Computed values

At the a mean-field microkinetic model on rev-vdW-DF2 (worse than guessing on published processes) level, thermal ALD of Ru on Ru(0001) from Ru(PhEt)(chd), then (CH3)2NNH2 (doses: 10 Pa for 2 s then 100 Pa for 10 s, with 5 s purges, PhEt: ethylbenzene, chd: 1,3-cyclohexadiene) (remark: this model missed its lab check; the model has no sink for the precursor's carbon, so any that stays limits growth; no growth of Ru, with solid C favoured; that may be false, as this functional puts deposition too far uphill) shows a net Ru growth per cycle at 100 °C of 0.00 atoms/nm², a net Ru growth per cycle at 200 °C of 0.00 atoms/nm² and a net Ru growth per cycle at 300 °C of 0.00 atoms/nm².
According to a mean-field microkinetic model on RPBE//rev-vdW-DF2 (worse than guessing on published processes), thermal ALD of RuSi using RuCl4 followed by Si3H8 on Ru/Si-terminated CsCl-type RuSi(110) (doses: 10 Pa for 2 s then 100 Pa for 10 s, with 5 s purges) (remark: this model missed its lab check; growth from the precursor alone may be false; some by-products' volatility is assumed; self-limited growth, off the film's composition; the amount may depend on the film's assumed reach) has a net Ru growth per cycle at 200 °C of 3.1 atoms/nm², a net Si growth per cycle at 200 °C of 4.6 atoms/nm², a net Ru growth per cycle at 300 °C of 4.8 atoms/nm², a net Si growth per cycle at 300 °C of 7.1 atoms/nm², a net Ru growth per cycle at 400 °C of 7.1 atoms/nm² and a net Si growth per cycle at 400 °C of 11 atoms/nm².